At the LAK on r2SCAN geometries level, an O atom (bonded to 2 In, 1 Ga and 1 Zn; 3.61 Å from the defect) at an O vacancy (charge 0; the missing O was bonded to 2 In and 2 Zn; nearest metals In at 1.6 Å, In at 1.9 Å, Zn at 2.4 Å, Zn at 3.1 Å and Ga at 3.6 Å) in reduced-density amorphous InGaZnO4 (ρ = 5.53 g cm⁻³) (remark: such values missed their lab check; a learned potential made the glass) shows a ¹⁷O quadrupolar coupling constant C_Q of 2.01 MHz.